{"formula": "bare β-Si3N4(0001)", "case": "Si atom (in C3H9Si; bonded to 3 C, and to N of the surface) of the adsorbed product of the step SiMe3(NMe2) → SiMe3* + NMe2*, coverage 0.67 per nm²", "xc": "r2SCAN ΔSCF on r2SCAN+rVV10 geometries", "remark": "its lab check passed, but had no case like this; the surface is metastable, as it has a lower form; the product may have lower forms", "Si 2p3/2 BE (vs. E_vac of the adsorbate-free surface, one-point calibration to experiment) [eV]": 106.65, "Si 2p3/2 binding energy shift relative to the substrate peak [eV]": -0.16, "Si 2p3/2 CLS in the initial-state approximation, relative to the substrate peak [eV]": -0.24, "ΔBE_final(Si 2p3/2) vs. substrate peak [eV]": 0.08}
{"formula": "non-crystalline HfO₂ with 6.7 surface OH groups per square nanometer", "case": "reaction O-H* + BuCCH → O-(BuCCH·H)* (BuCCH = 1-hexyne), 1.19 nm² of surface per supercell", "xc": "r2SCAN+rVV10", "remark": "one patch of a glass that a learned potential made", "minimum possible magnitude of the transition state's imaginary frequency [cm-1]": 309}
{"formula": "Sn₂AgLi₂", "sg": "I4₁/amd, No. 141", "case": "structure optimized with r2SCAN", "xc": "PBEsol + Boltzmann transport with a constant relaxation time", "remark": "the same calculation in r2SCAN missed its lab check on Hall coefficients for a constant mean free path", "ordinary RH at 295 K (H ∥ a, low-field limit, negative if electron-like) [×10⁻¹⁰ m³/C]": 4.28, "RH (ordinary, B → 0, B ∥ c, T = 295 K, negative if electron-like) [×10⁻¹⁰ m³/C]": 2.76, "direction-averaged ordinary low-field Hall coefficient RH at 295 K (negative for electrons) [×10⁻¹⁰ m³/C]": 3.77}
{"formula": "interstitial H in a-InGaZnO₄ at a reduced density of 5.53 g/cm³", "case": "168-atom supercell, sample 8", "xc": "HSE06 + transition-state theory with r2SCAN prefactors", "remark": "a learned potential made the glass; the activation energy is too high, to judge by measurements", "log₁₀ D_eff (cm² s⁻¹) at 100 °C, accounting for trapping in charge state -1, with the Fermi level at the conduction-band minimum": -19.9, "log₁₀ D_eff (cm² s⁻¹) at 200 °C, accounting for trapping in charge state -1, with the Fermi level at the conduction-band minimum": -15.9, "log₁₀ D_eff (cm² s⁻¹) at 300 °C, accounting for trapping in charge state -1, with the Fermi level at the conduction-band minimum": -13.2, "log₁₀ D_eff (cm² s⁻¹) at 400 °C, accounting for trapping in charge state -1, with the Fermi level at the conduction-band minimum": -11.4}
{"formula": "single iridium adatom on a suspended hexagonal SiO₂ bilayer without defects", "xc": "RPBE on r2SCAN+rVV10 geometries", "remark": "the same calculation in r2SCAN+rVV10 missed its lab check", "adsorption energy at the most stable site, relative to the isolated atom (positive = bound) [eV]": 0.60}
{"formula": "diamond cubic Si", "sg": "Fd-3m", "case": "vacancy of Si next to interstitial O, net spin 1 μB at charge +1 and 0 μB at charge 0", "xc": "r2SCAN meta-GGA", "remark": "one charge would lose its carrier to a band", "mass-weighted lattice relaxation ΔQ between the +1 and 0 charge states [amu^½ Å]": 4.49, "largest atom displacement on changing charge state, +1/0 [Å]": 0.48}
{"formula": "junction of (111)-oriented fcc iridium with (110)-oriented C11b-phase WSi₂", "case": "stacking listed from the bottom, 3:1 coincidence supercell, up to 2.3% strain, close-packed rows aligned", "xc": "LAK + Landauer transport", "remark": "the same calculation in r2SCAN missed its lab check on sharp joins of pure metals; an idealized interface; sensitive to the cell, as the crystal has few channels", "ASR (area-specific resistance) [fΩ m²]": 11.7, "mean electron reflection probability for incidence from the lower Ir [%]": 96.7, "mean electron reflection probability for incidence from the upper WSi₂ [%]": 51.1, "Landauer conductance per unit area [×10¹⁵ S/m²]": 0.06326}
{"formula": "pre-reactive complex for WCl₅ + Si(OH)₂(OSiH₃)₂ → W(OSi(OH)(OSiH₃)₂)Cl₄ + HCl (gas phase)", "case": "doublet; second reactant: a molecular model of a geminal silanol; surface modeled: silica", "xc": "PW6B95-D3(BJ)//ωB97X-D3(BJ)", "remark": "not checked against measurements; strong spin-orbit coupling is left out", "ΔH_298 with respect to the isolated reactants [kJ/mol]": -89.0}
{"formula": "gaseous NiCl2(PMe3)2", "xc": "PBE0-D3(BJ)", "remark": "a ground state's spin is unsure", "singlet → triplet spin-state energy ΔE [kJ/mol]": 4.9}
{"formula": "Al(111) + 1.2 N/nm² (adsorbed on the bare surface)", "case": "periodic surface cell, 0.83 nm² in area", "xc": "r2SCAN+rVV10", "remark": "a rebuilt layer, which a real surface needn't reach; this method missed its lab check on level shifts", "electron work function [eV]": 4.05, "shift in work function (ΔΦ) caused by the surface modification [eV]": -0.13}
{"formula": "surface reaction SiHN(C(CH₃)(NCH₃))(CH₃)(ads) → Me-amd(ads) + SiH(ads) on Ru(0001)", "case": "Me-amd: N,N'-dimethylacetamidinate", "xc": "r2SCAN+rVV10//rev-vdW-DF2", "remark": "the same calculation in rev-vdW-DF2 missed its lab check", "Ea from the adsorbed reactant [eV]": 0.33}
{"formula": "SrTiO₃ (perovskite, 8 f.u. cell, 4 La in place of Sr, 4 Sc in place of Ti)", "case": "single quasirandom supercell with P1 symmetry at zero stress, pseudocubic axes a, b, c from shortest to longest", "xc": "DFT-LDA", "remark": "not checked against measurements", "a [Å]": 3.922, "unit cell parameter b [Å]": 3.924, "cell length c [Å]": 3.936, "volume per f.u. [Å³]": 60.58, "average cation–anion–cation bond angle between linked octahedra [deg]": 157.1, "largest deviation of α, β or γ from 90° [deg]": 0.2}